MACE-MPA-0 (machine-learned potential) predicts that bismuth substituting for manganese in rock-salt MnN (Fm-3m) (site fraction 1/16) (remark: not the ground state) has an energy of substitution of 4.73 eV.